antiperovskite Mn3GaC [Pm-3m], spins ferromagnetic by DFT (PBE) → formation energy per atom -0.16 eV atom⁻¹